{"compound": "orthorhombic GdF3(100) slab", "space_group": "Pnma", "system": "9.8 Å film", "method": "PBEsol", "surface energy [J/m²]": 0.95}
{"compound": "tetragonal TaMnIrRh", "space_group": "I-4m2", "system": "neutral vacant Mn site, 32-atom cell", "method": "HSE06", "remark": "doubtful", "net spin moment of the cell [μB]": 4.188}
{"compound": "Pt2Cu", "space_group": "P3m1", "system": "neutral Cu vacancy (next to 5 Cu and 7 Pt), 36-atom cell, Pt-rich", "method": "r2SCAN", "defect formation energy [eV]": 0.79}
{"compound": "rhombohedral Lu2Te3", "space_group": "R-3", "system": "neutral Cu at an interstitial site, 30-atom cell, Te-rich", "method": "PBEsol", "defect formation energy [eV]": 0.88}
{"compound": "BaPbSrCaTe4", "space_group": "P2/m", "method": "rev-vdW-DF2", "remark": "doubtful: it includes the strain energy of another functional's geometry", "energy of mixing from Ba2SrCaTe4 and Pb2SrCaTe4 in the P2/m structure [meV/atom]": 19.55}
{"compound": "tetragonal YScAg4", "space_group": "P4/mmm", "method": "HSE06", "calculated band gap [eV]": 0.00}
{"compound": "tetragonal CaNi4Sb2(101) slab", "space_group": "I4/mcm", "system": "13.5 Å film", "method": "r2SCAN", "surface energy [J/m²]": 1.23}
{"compound": "trigonal Pt2ZnGe2", "space_group": "P-3m1", "method": "r2SCAN", "lattice constant a [Å]": 4.329, "lattice constant c [Å]": 5.173, "density [g/cm³]": 11.88, "mean distance to the nearest neighbour [Å]": 2.550, "shortest distance between two atoms [Å]": 2.519}
{"compound": "monoclinic ScGaIn6Al2N10", "space_group": "C2", "method": "PBEsol", "energy of mixing from ScIn3AlN5 and GaIn3AlN5 in the Imm2 structure [meV/atom]": 2.502}
{"compound": "monoclinic CsMgInAs2", "space_group": "C2/m", "method": "PET-MAD-S 1.6 (machine-learned potential)", "lowest optical phonon at the zone centre (negative if imaginary) [cm⁻¹]": 37.86}
{"compound": "trigonal SrSbAsO6(11-20) slab", "space_group": "P312", "system": "5.1 Å film", "method": "PBEsol+D3(BJ)", "electron affinity [eV]": 3.52}
{"compound": "tetragonal Sr4IrAu(101) slab", "space_group": "P4/mmm", "system": "12.7 Å film", "method": "r2SCAN", "density of states within about 0.2 eV of the Fermi level [states/eV per atom]": 0.458}